Computed values

Compound & Symmetry & Case & Method & Remark & Result \\
\hline
ε-InAu₃(100) surface & - & film thickness 9.4 Å & BLYP & doubtful: it includes the strain energy of another functional's geometry & surface energy -0.07 J/m2 \\
GeSi3 & Amm2 & As substituting for Ge, under +0.75% of biaxial strain in the (11-20) plane, 1 in 8 & LDA & doubtful: it includes the strain energy of another functional's geometry & substitution energy 0.34 eV \\
indium gallium sulfide (InGaS₂) & P3m1, No. 156 & - & MACE-MPA-0+D3(BJ) (machine-learned potential) & - & energy of formation -0.64 eV/atom \\
LuRuS2 & R-3m & (11-20) surface, 5.8 Å film & PET-OMat-S (machine-learned potential) & - & surface energy 0.72 J/m2 \\
HfTiO4 & C2/m & (100) surface, 6.0 Å film & r2SCAN & - & electron affinity 3.86 eV \\
Ti-Nb-Mn-Fe compound TiNbMn₃Fe & Cmc2₁, No. 36 & - & LDA & - & mean distance from Mn to its 6 nearest neighbours 2.343 Å \\
magnesium tin oxide (Mg₂Sn₃O₈) & P6₃mc, No. 186 & neutral Mg monovacancy (V_Mg) (4-fold site), simulation box of 26 atoms & PBE & - & net spin moment of the cell 2 μB; largest spin moment on one atom 0.496 μB \\
barium copper oxide (Ba₂CuO₃) & Immm, No. 71 & (010) face, film thickness 4.1 Å & PBE+D3(BJ) & - & density of states within about 0.2 eV of the Fermi level 0.768 states/eV per atom \\
MgTa2O6 & P42/mnm & Zr substituting for Ta, 12.5% Zr & PBEsol & - & lattice constant a 4.743 Å; lattice constant c 9.239 Å; mean distance from the doped site to its 6 nearest neighbours 2.079 Å; change in volume per atom 1.271 % \\
BaSr2Ti3O9 & P4/mmm & neutral O vacancy (site 1 of 4), 30-atom cell, from the pure elements & MACE-MPA-0 (machine-learned potential) & - & defect formation energy 5.04 eV \\
Pd2SiGe & Pmc21 & Ga substituting for Si, 1 in 8 & PBEsol & - & density of states within about 0.4 eV of the Fermi level 0.263 states/eV per atom \\
WSSe & R3m, No. 160 & sheet, 1 layer thick & rSCAN & doubtful & ionization energy 5.29 eV \\
Fe-Rh-Ni compound FeRh₂Ni & P6̄m2, No. 187 & - & PBEsol & doubtful & volume 12.0 Å³/atom \\
gallium aluminum phosphide (Ga₃Al₂P₅) & R3m, No. 160 & (112̄0) face, film thickness 3.9 Å & PBEsol & - & mean distance to the nearest neighbour 2.287 Å; distance between the film's outermost nuclei 2.354 Å; shortest distance between two atoms 2.282 Å \\
gamma-trigermanium tetranitride & - & In atom occupying a Ge lattice site (In_Ge) (4-fold site), dopant: In, 16.7% & PBE & - & net spin moment of the cell 0.993 μB; largest spin moment on one atom 0.130 μB \\
NbAlN₂Br₂ & Pm, No. 6 & - & PET-OMAD-S+D3(BJ) (machine-learned potential) & - & energy of formation -1.00 eV/atom \\
iron nickel boride (FeNi₃B₂) & Fmm2, No. 42 & (110) face, film thickness 5.4 Å & PET-OMat-S (machine-learned potential) & not the ground state & surface energy 2.36 J/m2 \\
BaNCSCl & P2₁/m, No. 11 & - & HSE06@PBE & - & computed band gap 5.28 eV \\
Ga2Al2Se3S & P3m1 & P substituting for Se (site 5 of 6), 1 in 18 & PBE+D3(BJ) & - & lattice constant a 3.716 Å; lattice constant c 31.38 Å; mean distance from the doped site to its 3 nearest neighbours 2.308 Å; change in volume per atom -1.129 % \\
Hf3TiN2 & Cc & Nb substituting for Ti, 1 in 6 & PBE & - & density of states within about 0.4 eV of the Fermi level 0.464 states/eV per atom \\
Au-Cu-Al compound AuCuAl₄ & Cmme, No. 67 & (110) face, film thickness 6.6 Å & PBEsol & - & work function 4.60 eV \\
Cu-Al compound CuAl₇ & C2/m, No. 12 & Cd atom occupying an Al lattice site (Cd_Al) (site 1 of 4), on 1 of 21 sublattice sites & PBE+D3 & doubtful: it includes the strain energy of another functional's geometry & substitution energy 0.62 eV \\
Rb₂SbCl₆ & Fm3̄m, No. 225 & - & PBEsol & - & density of states within about 0.4 eV of the Fermi level 0.250 states/eV per atom \\
GaInN2 & R-3m & (10-10) surface, 3.6 Å film & PBE & - & work function 5.27 eV \\